Calculated properties

Crystal	Symmetry	Case	Functional	Mean density of states in a window of roughly ±0.4 eV centred on EF [states/eV per atom]
orthorhombic Pb2SnSe3	Pmmm, no. 47	at p = 3 GPa	RPBE	0.384